1. Mn at the Σ7 (321)[-111] symmetric tilt grain boundary in bcc Mo, one solute atom per 0.93 nm²: r²SCAN (remark: not checked against measurements) energy change on moving the solute from a substitutional site in bulk Mo to its most stable site on either fracture surface -0.88 eV
2. interfacial Ru at coincident Mo(110)/w-AlN(000-1) (N-terminated), A = 0.84 nm² per solute, coincidence lattice of 6:5 surface meshes, azimuthal rotation 19.5°, AlN strained by 1.4% and -0.6%: r²SCAN (remark: not checked against measurements; an idealized interface, with no sites tried inside the AlN) E_seg^FS, solute from a bulk substitutional site in Mo to the Mo fracture surface (negative = binding) -0.61 eV
3. Cr at the Mo(110)/TaN(0001) coincidence interface with Ta-terminated WC-type TaN, A = 1.05 nm² per solute, coincidence lattice of 15:14 surface meshes, azimuthal rotation 0.4°, TaN strained by 1.4% and -0.7%: r²SCAN (remark: not checked against measurements; an idealized interface, with no sites tried inside the TaN; the host has moments that may be an artifact) surface segregation energy E_seg^surf relative to substitution in bulk Mo, solute on the TaN fracture surface (negative if bound) -0.43 eV